Simulation summary

crystal & system & method & remark & result \\
\hline
the aqueous equilibrium [Ru(C3H2O4)(H2O)4]⁺ + C3H2O4²⁻ ⇌ [Ru(C3H2O4)2(H2O)2]⁻ + 2 H2O & ligand, in any protonation state: malonate & ωB97M-V/C-PCM//B3LYP-D4 with no outer waters & the same calculation in ωB97M-V/SMD missed its lab check & base-10 logarithm of the binding constant K at 25 °C 31.4 \\
complex formation in water (C$_6$H$_8$N$_3$O$_2$⁻ + [Al(H$_2$O)$_6$]³⁺ ⇌ [Al(C$_6$H$_8$N$_3$O$_2$)(H$_2$O)$_3$]²⁺ + 3 H$_2$O) & ligand, in any protonation state: L-histidinate & PBE0-D3(BJ)/SMD//B3LYP-D4 with 12 explicit outer waters & the same calculation in ωB97M-V/SMD missed its lab check; the method's mean absolute error on like measurements is 2.2 log units & base-10 logarithm of the binding constant K at 25 °C 10.5 \\
reaction [La(H$_2$O)$_9$]³⁺ + C$_4$H$_4$O$_6$²⁻ ⇌ [La(C$_4$H$_4$O$_6$)(H$_2$O)$_7$]⁺ + 2 H$_2$O in aqueous solution & ligand, in any protonation state: L-tartrate & r²SCAN-D4/SMD//B3LYP-D4 with no outer waters & the same calculation in ωB97M-V/SMD missed its lab check; the method's mean absolute error on like measurements is 8.8 log units & base-10 logarithm of the binding constant K at 25 °C 8.7 \\
ligand exchange [Co(H$_2$O)$_6$]²⁺ + C$_5$H$_8$NO$_2$⁻ ⇄ [Co(C$_5$H$_8$NO$_2$)(H$_2$O)$_4$]⁺ + 2 H$_2$O in aqueous medium & ligand, in any protonation state: L-prolinate & r²SCAN-D4/SMD//B3LYP-D4 with no outer waters & the same calculation in ωB97M-V/SMD missed its lab check; the method's mean absolute error on like measurements is 8.8 log units & base-10 logarithm of the binding constant K at 25 °C 13.1 \\
solution-phase equilibrium NO$_3$⁻ + [Pd(H$_2$O)$_4$]²⁺ ⇌ [Pd(NO$_3$)(H$_2$O)$_3$]⁺ + H$_2$O (solvent: water) & ligand, in any protonation state: nitrate & ωB97M-V/SMD//B3LYP-D4 with 12 explicit outer waters & this method missed its lab check; the method's mean absolute error on like measurements is 1.8 log units; a structure keeps a stray imaginary mode & base-10 logarithm of the binding constant K at 25 °C 1.0; Δ$_r$G° at 25 °C -5.5 kJ mol⁻¹ \\
reaction [In(H$_2$O)$_6$]³⁺ + C$_4$H$_5$NO$_4$²⁻ ⇌ [In(C$_4$H$_5$NO$_4$)(H$_2$O)$_3$]⁺ + 3 H$_2$O in aqueous solution & ligand, in any protonation state: L-aspartate & ωB97M-V/SMD//B3LYP-D4 with 12 explicit outer waters & this method missed its lab check; the method's mean absolute error on like measurements is 1.8 log units & base-10 logarithm of the binding constant K at 25 °C 12.6; Δ$_r$G° at 25 °C -71.8 kJ mol⁻¹ \\
displacement of H$_2$O from [Bi(H$_2$O)$_8$]³⁺ by NH$_2$OH to form [Bi(NH$_2$OH)(H$_2$O)$_7$]³⁺ in aqueous solution & ligand, in any protonation state: hydroxylamine & LC-ωPBE-D3(BJ)/SMD//B3LYP-D4 with no outer waters & the same calculation in ωB97M-V/SMD missed its lab check; the method's mean absolute error on like measurements is 8.8 log units & base-10 logarithm of the binding constant K at 25 °C 3.8 \\
aqueous-phase reaction [Zn(H$_2$O)$_6$]²⁺ + C$_2$H$_7$NO → [Zn(C$_2$H$_7$NO)(H$_2$O)$_4$]²⁺ + 2 H$_2$O & ligand, in any protonation state: ethanolamine & DLPNO-CCSD(T)/CBS//B3LYP-D4 plus ωB97M-V/SMD solvation with no outer waters & the same calculation in ωB97M-V/SMD missed its lab check; the method's mean absolute error on like measurements is 9.5 log units & base-10 logarithm of the binding constant K at 25 °C 7.2 \\
the aqueous equilibrium [IrCl(H2O)5]²⁺ + Cl⁻ ⇌ [IrCl2(H2O)4]⁺ + H2O & - & PBE0-D3(BJ)/SMD//B3LYP-D4 with 12 explicit outer waters & the same calculation in ωB97M-V/SMD missed its lab check; the method's mean absolute error on like measurements is 2.2 log units & base-10 logarithm of the binding constant K at 25 °C 0.8 \\
the aqueous equilibrium [CdF2(H2O)4] + F⁻ ⇌ [CdF3(H2O)2]⁻ + 2 H2O & - & PBE0-D3(BJ)/SMD//B3LYP-D4 with no outer waters & the same calculation in ωB97M-V/SMD missed its lab check; the method's mean absolute error on like measurements is 8.8 log units & base-10 logarithm of the binding constant K at 25 °C 10.3 \\
formation of [Ni(C$_2$H$_4$N$_4$)(H$_2$O)$_5$]²⁺ from [Ni(H$_2$O)$_6$]²⁺ and C$_2$H$_4$N$_4$ in aqueous solution with release of H$_2$O & ligand, in any protonation state: 3-amino-1,2,4-triazole & LC-ωPBE-D3(BJ)/SMD//B3LYP-D4 with no outer waters & the same calculation in ωB97M-V/SMD missed its lab check; the method's mean absolute error on like measurements is 8.8 log units & base-10 logarithm of the binding constant K at 25 °C 5.0 \\
formation of [Zn(NH$_2$OH)$_2$(H$_2$O)$_4$]²⁺ from [Zn(NH$_2$OH)(H$_2$O)$_5$]²⁺ and NH$_2$OH in aqueous solution with release of H$_2$O & ligand, in any protonation state: hydroxylamine & PBE0-D3(BJ)/SMD//B3LYP-D4 with no outer waters & the same calculation in ωB97M-V/SMD missed its lab check; the method's mean absolute error on like measurements is 8.8 log units; a structure keeps a stray imaginary mode & base-10 logarithm of the binding constant K at 25 °C 2.9 \\
the aqueous equilibrium [Y(H2O)8]³⁺ + C6H5O7³⁻ ⇌ [Y(C6H5O7)(H2O)5] + 3 H2O & ligand, in any protonation state: citrate & r²SCAN-D4/SMD//B3LYP-D4 with no outer waters & the same calculation in ωB97M-V/SMD missed its lab check; the method's mean absolute error on like measurements is 8.8 log units & base-10 logarithm of the binding constant K at 25 °C 23.2 \\
aqueous ligand substitution [GeF$_4$(H$_2$O)$_2$] + F⁻ → [GeF$_5$(H$_2$O)]⁻ + H$_2$O & - & ωB97M-V/SMD//B3LYP-D4 with no outer waters & this method missed its lab check; the method's mean absolute error on like measurements is 8.1 log units & base-10 logarithm of the binding constant K at 25 °C 21.1; Δ$_r$G° at 25 °C -120.4 kJ mol⁻¹ \\
formation of [Mn(NH$_3$)$_5$(H$_2$O)]²⁺ from [Mn(NH$_3$)$_4$(H$_2$O)$_2$]²⁺ and NH$_3$ in aqueous solution with release of H$_2$O & - & ωB97M-V/C-PCM//B3LYP-D4 with no outer waters & the same calculation in ωB97M-V/SMD missed its lab check & base-10 logarithm of the binding constant K at 25 °C 2.2 \\
[Pd(H$_2$O)$_4$]²⁺ + SO$_4$²⁻ = [Pd(SO$_4$)(H$_2$O)$_3$] + H$_2$O (aqueous) & ligand, in any protonation state: sulfate & ωB97M-V/C-PCM//B3LYP-D4 with no outer waters & the same calculation in ωB97M-V/SMD missed its lab check & base-10 logarithm of the binding constant K at 25 °C 24.3 \\
solution-phase equilibrium C$_6$H$_4$N$_3$⁻ + [Co(H$_2$O)$_6$]²⁺ ⇌ [Co(C$_6$H$_4$N$_3$)(H$_2$O)$_5$]⁺ + H$_2$O (solvent: water) & ligand, in any protonation state: benzotriazole & PBE0-D3(BJ)/SMD//B3LYP-D4 with 12 explicit outer waters & the same calculation in ωB97M-V/SMD missed its lab check; the method's mean absolute error on like measurements is 2.2 log units & base-10 logarithm of the binding constant K at 25 °C 4.9 \\
the aqueous equilibrium [Co(H2O)6]²⁺ + H2PO2⁻ ⇌ [Co(H2PO2)(H2O)5]⁺ + H2O & ligand, in any protonation state: hypophosphite & LC-ωPBE-D3(BJ)/SMD//B3LYP-D4 with no outer waters & the same calculation in ωB97M-V/SMD missed its lab check; the method's mean absolute error on like measurements is 8.8 log units & base-10 logarithm of the binding constant K at 25 °C 6.6 \\
reaction [Y(H$_2$O)$_8$]³⁺ + C$_3$H$_2$O$_4$²⁻ ⇌ [Y(C$_3$H$_2$O$_4$)(H$_2$O)$_5$]⁺ + 3 H$_2$O in aqueous solution & ligand, in any protonation state: malonate & ωB97M-V/SMD//B3LYP-D4 with 12 explicit outer waters & this method missed its lab check; the method's mean absolute error on like measurements is 1.8 log units & base-10 logarithm of the binding constant K at 25 °C 7.7; Δ$_r$G° at 25 °C -43.8 kJ mol⁻¹ \\
aqueous-phase ligand exchange [Cu(H$_2$O)$_4$]⁺ + C$_2$H$_2$N$_3$⁻ → [Cu(C$_2$H$_2$N$_3$)(H$_2$O)] + 3 H$_2$O & ligand, in any protonation state: 1,2,3-triazole & PBE0-D3(BJ)/SMD//B3LYP-D4 with no outer waters & the same calculation in ωB97M-V/SMD missed its lab check; the method's mean absolute error on like measurements is 8.8 log units & base-10 logarithm of the binding constant K at 25 °C 14.0 \\
[Ni(H$_2$O)$_6$]²⁺ + H$_2$P$_2$O$_7$²⁻ = [Ni(H$_2$P$_2$O$_7$)(H$_2$O)$_5$] + H$_2$O (aqueous) & ligand, in any protonation state: pyrophosphate & r²SCAN-D4/SMD//B3LYP-D4 with 12 explicit outer waters & the same calculation in ωB97M-V/SMD missed its lab check; the method's mean absolute error on like measurements is 1.9 log units & base-10 logarithm of the binding constant K at 25 °C 6.0 \\
aqueous equilibrium [TeCl5]⁻ + Cl⁻ ⇌ [TeCl6]²⁻ & - & ωB97M-V/SMD//B3LYP-D4 with no outer waters & this method missed its lab check; the method's mean absolute error on like measurements is 8.1 log units & base-10 logarithm of the binding constant K at 25 °C 4.4; Δ$_r$G° at 25 °C -25.2 kJ mol⁻¹ \\
the aqueous equilibrium [Fe(H2O)6]²⁺ + C4H4O6²⁻ ⇌ [Fe(C4H4O6)(H2O)3] + 3 H2O & ligand, in any protonation state: L-tartrate & ωB97M-V/SMD//B3LYP-D4 with no outer waters & this method missed its lab check; the method's mean absolute error on like measurements is 8.1 log units & base-10 logarithm of the binding constant K at 25 °C 10.2; Δ$_r$G° at 25 °C -58.1 kJ mol⁻¹ \\
formation of [Mn(NH$_3$)$_4$(H$_2$O)$_2$]²⁺ from [Mn(NH$_3$)$_3$(H$_2$O)$_3$]²⁺ and NH$_3$ in aqueous solution with release of H$_2$O & - & r²SCAN-D4/SMD//B3LYP-D4 with 12 explicit outer waters & the same calculation in ωB97M-V/SMD missed its lab check; the method's mean absolute error on like measurements is 1.9 log units & base-10 logarithm of the binding constant K at 25 °C 1.2 \\